According to RPBE on r2SCAN+rVV10 geometries, a shorted capacitor of polar (Pca21) Hf0.5Zr0.5O2 (001) between W(110) electrodes (8 cation planes thick, ordered alloy, bcc W strained to fit the film, abrupt single-domain model, polarization counted from cubic fluorite, with Y in place of all the outermost cations and 1/2 O removed for each outermost cation at its top interface, at the bottom electrode) (remark: the same calculation in r2SCAN+rVV10 missed its lab check; includes any change in the interface's bonding) has a change in electron barrier height on polarisation reversal (pointing away from the electrode minus towards it) of -0.48 eV.